First-principles data

| Crystal | Theory | Remark | n(1550 nm) |
|---|---|---|---|
| a-Ge34Sb20Se46 | r2SCAN with HSE06's shift | a learned potential made the glass | 3.924 |
| a-Ge8S21Se71 | r2SCAN with HSE06's shift | a learned potential made the glass | 2.470 |
| a-As17Se83 | r2SCAN with HSE06's shift | a learned potential made the glass | 2.697 |
| amorphous Ge19Te44Se37 | r2SCAN with HSE06's shift | a learned potential made the glass | 3.245 |
| a-Ge7Sb21Te72 | r2SCAN with HSE06's shift | a learned potential made the glass | 5.051 |
| amorphous Sb45S55 | r2SCAN with HSE06's shift | a learned potential made the glass | 3.033 |
| a-Ge30Se32Si38 | r2SCAN with HSE06's shift | a learned potential made the glass | 3.516 |
| a-As13Se48Te39 | r2SCAN with HSE06's shift | a learned potential made the glass | 4.083 |
| amorphous Sb13As8Te79 | r2SCAN with HSE06's shift | a learned potential made the glass | 4.917 |
| amorphous As28Si25Se28S19 | r2SCAN with HSE06's shift | a learned potential made the glass | 2.408 |
| a-As40Ge22Se38 | r2SCAN with HSE06's shift | a learned potential made the glass | 3.170 |
| a-In18Sb20Te62 | r2SCAN with HSE06's shift | a learned potential made the glass | 4.340 |
| a-Ga28Se6Te66 | r2SCAN with HSE06's shift | a learned potential made the glass | 3.847 |
| a-Ge39P12S22Se27 | r2SCAN with HSE06's shift | a learned potential made the glass | 3.099 |
| a-As34Sb33Te33 | r2SCAN with HSE06's shift | a learned potential made the glass | 5.132 |
| amorphous Ge35Te49Se16 | r2SCAN with HSE06's shift | a learned potential made the glass | 3.856 |